Simulation summary

r2SCAN+rVV10 predicts that the reaction Si-O + H2 → Si-H + H-O of one molecule with one Si-O bond in glassy SiO_x at x = 1.5 (Si₄₄O₆₆ structural model) (at one 1.63 Å bond picked as typical, with the attacked Si bonded to 3 O and 1 Si, and the leaving O to 2 Si at an angle of 146° to the bond, before the molecule comes) (remark: the glass is a bond-switching model) has a net Bader charge of the silicon atom under attack of 2.58 e and a Bader effective charge of the departing O atom of -1.65 e.
r2SCAN+rVV10 gives the reaction Si-C + HCl → Si-Cl + H-C of one molecule with one Si-C bond in hydrogenated amorphous silicon carbon nitride (SiCN:H) with 21 at.% H (model composition Si₄₆N₃₂C₂₆H₂₈) (at one 1.92 Å bond picked as typical, with the attacked Si bonded to 1 H, 1 N and 2 C, and the leaving C to 4 Si at angles of 97°, 111° and 119° to the bond, in the product) (remark: the glass is a bond-switching model; the molecule splits at another bond first) a net Bader charge of the silicon atom under attack of 2.87 e, a Bader effective charge of the departing C atom of -2.18 e, a Bader charge of the molecule-derived Cl of -0.78 e and a partial charge (Bader) on the transferred H of 0.10 e.